First-principles data

Compound & Symmetry & Functional & Formation enthalpy [eV per atom] \\
\hline
Hf4AlC2 & Cmcm & r2SCAN & -0.7 \\
InGaO3 & R3c & r2SCAN & -1.9 \\